BaC2 (I4/mmm), at the lattice parameters of CaC2 by LAK -> calculated minimum direct band gap 1.141 eV
Fe3Zn (Fm-3m), at 5 GPa by PBEsol -> electronic DOS in a window of about ±0.2 eV centered on the Fermi energy 1.046 states/eV per atom, mean Fermi speed 2.012 10⁵ m/s, spin polarisation near the Fermi level -56.16 %, maximum site-projected spin moment 2.255 μ_B
HfMo3N6Nb2 (P3m1), +3% uniaxial strain parallel to [1-100] by r2SCAN -> unit-cell edge length a 2.970 Å, c-axis lattice parameter 17.17 Å, density 9.511 g/cm3, mean nearest-neighbour distance 2.209 Å, minimum distance from Mo to its nearest neighbors 2.191 Å, distance from Mo to its farthest first-shell neighbor 2.225 Å
Co2NiPt (I4/mmm) by PET-OMat-S (machine-learned potential) -> lowest zone-centre optic mode frequency (negative when imaginary) 149.5 cm-1